First-principles data

When a Cd substitutional on Bi (Cd_Bi) in BiSbTe₃ (No. 10) (alloy with an ordered atomic arrangement) is calculated with HSE06 (remark: this method missed its lab check), the maximum stable charge state is 0.00 e and the lowest value of q among the stable charge states is -1 e. When the Ru interstitial (Ruᵢ) in MgZn₃Se₄ (No. 215) (alloy with an ordered atomic arrangement) is calculated with DD-RSH-CAM (remark: a lower state may be missing; this method missed its lab check), the maximum stable charge state is 2 e and the lowest value of q among the stable charge states is 0.00 e. When the Fe interstitial (Feᵢ) in Al₄Sb₃As (No. 215) (alloy with an ordered atomic arrangement) is calculated with DD-RSH-CAM (remark: a lower state may be missing; this method missed its lab check), the maximum stable charge state is 2 e and the lowest value of q among the stable charge states is 0.00 e. We ran DD-RSH-CAM on a Co substitutional on Al (Co_Al) in InAl₃P₄ (No. 215) (alloy with an ordered atomic arrangement) (remark: a charge may not be stable; this method missed its lab check) and found that its maximum stable charge state is 1 e. When K on Zn's site in sphalerite ZnSe is calculated with DD-RSH-CAM (remark: this method missed its lab check), the maximum stable charge state is 1 e and the lowest value of q among the stable charge states is -1 e. When a Ru substitutional on Pb (Ru_Pb) in B1 lead(II) sulfide is calculated with HSE06 (remark: this method missed its lab check), the maximum stable charge state is 1 e and the lowest value of q among the stable charge states is 0.00 e. We ran DD-RSH-CAM on Pd on Dy's site in bixbyite Dy2O3 (on the 8a site with 6 O neighbours at a mean 2.28 Å) (remark: the carriers may be the host's own; a charge may not be stable; a further charge may be stable) and found that its maximum stable charge state is 3 e. When a Mg substitutional on Sb (Mg_Sb) in stibnite antimony sulfide (No. 62) (4c site, 6-fold coordinated by sulfur, average site–S distance 2.84 Å) is calculated with HSE06 (remark: not checked against measurements), the maximum stable charge state is 1 e and the lowest value of q among the stable charge states is -1 e.